ordered GaTe<sub>0.5</sub>Se<sub>0.5</sub>, sheet | rev-vdW-DF2 (remark: doubtful) | ionisation energy: 5.31 eV
(0001)-oriented hexagonal sodium antimonide surface, 9.5 Å film | PBE+D3 | ionisation energy: 2.39 eV [observed: Na3Sb (P63/mmc): ionisation energy 3.1 eV (film, photoelectric threshold energy, photoemission threshold)]
(110)-oriented ordered Zr<sub>0.5</sub>Ti<sub>0.5</sub>O<sub>2</sub> surface (Pmc2<sub>1</sub>, no. 26), 10.8 Å film | RPBE | ionisation energy: 7.14 eV
S<sub>7</sub>SeSn<sub>3</sub>Ti (Cm, no. 8), sheet, 1 layer | DFT-PBEsol | ionisation energy: 6.50 eV
(100)-oriented ordered Sn<sub>0.5</sub>Si<sub>0.5</sub>O<sub>2</sub> surface (P-42<sub>1</sub>m, no. 113), 6.7 Å film | HSE06@PBE | ionisation energy: 9.05 eV
SSeW (P-3m1, no. 164), sheet, 3 layers | DFT-PBE (remark: doubtful) | ionisation energy: 4.38 eV
ZrO2 (Pca21), (100) surface, 8.0 Å film | DFT-PBEsol | ionisation energy: 7.17 eV
AlAs<sub>3</sub>GaIn, (100) film, about 8 Å thick ({100} on the underlying tetragonal axes), with Sb for the outermost As | HSE06@PBE | ionisation energy: 4.65 eV
(11-20)-oriented Al<sub>3</sub>As<sub>2</sub>P surface (P3m1, no. 156), 6.0 Å film | PBE+D3(BJ) | ionisation energy: 5.41 eV
(11-20)-oriented BeCdSSe surface (R3m, no. 160), 7.7 Å film | TPSS | ionisation energy: 6.07 eV
GaN (gallium(III) nitride), (10-10) face, 5.5 Å film | HSE06@PBE | ionisation energy: 6.59 eV [observed: GaN (P63mc): ionisation energy 7.5 eV (p-type; sum of electron affinity and band gap)]
InAlSe3 (R32), (10-10) surface, 3.9 Å film | DFT-PBE | ionisation energy: 5.86 eV
(010)-oriented BeCd<sub>4</sub>Se<sub>2</sub>Te<sub>3</sub> surface (Cm, no. 8), 4.3 Å film | PBEsol+D3 | ionisation energy: 5.64 eV
Ta2O5 (Cmmm), (010) surface, 6.6 Å film | HSE06@PBE | ionisation energy: 6.83 eV
(11-20)-oriented ordered Mg<sub>0.2</sub>Cd<sub>0.4</sub>Zn<sub>0.4</sub>Te surface (R3m, no. 160), 6.7 Å film | DFT-PBEsol | ionisation energy: 5.32 eV
InAlPAs (P3m1), (11-20) surface, 8.2 Å film | WC | ionisation energy: 5.44 eV
(100)-oriented ordered Mg<sub>0.5</sub>Zn<sub>0.5</sub>F<sub>2</sub> surface (Cmmm, no. 65), 6.7 Å film | DFT-PBE | ionisation energy: 9.17 eV
(110)-oriented ordered Mg<sub>0.5</sub>Zn<sub>0.5</sub>O surface (P4/mmm, no. 123), 4.2 Å film | DFT-PBEsol | ionisation energy: 4.62 eV
(010)-oriented MgSeTe<sub>2</sub>Zn<sub>2</sub> surface (Imm2, no. 44), 4.3 Å film | DFT-PBEsol | ionisation energy: 5.40 eV
(110)-oriented zinc blende Si<sub>0.5</sub>Ge<sub>0.5</sub> surface, 21.8 Å film, hydrogen-capped | DFT-PBE | ionisation energy: 4.45 eV
(010)-oriented SiTe<sub>6</sub>Ti<sub>2</sub> surface (C2/m, no. 12), 7.3 Å film | revPBE | ionisation energy: 4.95 eV
HfZrSe4, sheet | DFT-HSE06 | ionisation energy: 5.99 eV
(11-20)-oriented ordered Ga<sub>0.5</sub>Al<sub>0.5</sub>N surface (P3m1, no. 156), 9.5 Å film | PBE0@PBE | ionisation energy: 7.08 eV
(11-20)-oriented C<sub>2</sub>HfSi surface (R3m, no. 160), 5.0 Å film | DFT-PBE | ionisation energy: 3.69 eV
(110)-oriented ordered Cd<sub>0.5</sub>Hg<sub>0.5</sub>Te surface (Pmc2<sub>1</sub>, no. 26), 4.0 Å film | DFT-r2SCAN | ionisation energy: 5.38 eV
GaSe (gallium(II) selenide), sheet | DFT-PBE | ionisation energy: 5.52 eV
(100)-oriented As<sub>3</sub>BIn<sub>2</sub> surface (Imm2, no. 44), 9.8 Å film | PW91 | ionisation energy: 4.80 eV
(100)-oriented bronze-phase titania surface, 5.9 Å film | DFT-PBE | ionisation energy: 7.86 eV [observed: TiO2 (anatase, I41/amd): ionisation energy 7.3 eV (valence band maximum relative to vacuum)]
gamma-P3N5 (Imm2), (100) surface, 3.9 Å film | WC | ionisation energy: 4.85 eV
BiSbTe3 (R3m), sheet, 3 layers | HSEsol (remark: doubtful) | ionisation energy: 5.32 eV
InSe (indium monoselenide) (R3m, no. 160), sheet, 2 layers | optB88-vdW | ionisation energy: 5.89 eV
(11-20)-oriented In<sub>2</sub>P<sub>3</sub>Tl surface (P3m1, no. 156), 6.3 Å film | DFT-r2SCAN | ionisation energy: 5.30 eV